First-principles data

At the DFT (PBEsol) level, CaAcIn in P63/mmc shows a magnetic moment per atom of 0.00 μB/atom.

According to r2SCAN meta-GGA, Mg2Pd3Au in Cmmm has a magnetic moment per atom of 0.00 μB/atom.

At the r2SCAN meta-GGA level, ZrTa3C4 in C2/m shows a magnetic moment per atom of 0.00 μB/atom.

At the rev-vdW-DF2 level, SrGa8Ge3Br32 in C2/m shows a magnetic moment per atom of 0.00 μB/atom.

According to r2SCAN meta-GGA, TmNi2Si2 in I4/mmm (remark: 4f moments left out) has a magnetic moment per atom of 0.00 μB/atom.

According to DFT-LDA, Sc3TlB in Pm-3m has a magnetic moment per atom of 0.00 μB/atom.

According to r²SCAN+D4, Bi3SbTe6 in Cm has a magnetic moment per atom of 0.00 μB/atom.

At the HSE06 hybrid DFT level, Ag2ZnSiSe4 in Pmn21 shows a magnetic moment per atom of 0.00 μB/atom.